[CCSD(T)//ωB97X-D3(BJ)] reaction of SiHI2NH2 with NH3 to form SiI2(NH2)2 and H2 in the gas phase (remark: the same calculation in ωB97M-V missed its lab check on activation energies; its basis overbinds saddles with such heavy atoms, so the barrier is probably too low): activation enthalpy ΔH‡ at 298 K for the singlet pathway from isolated reactants = 130.5 kJ/mol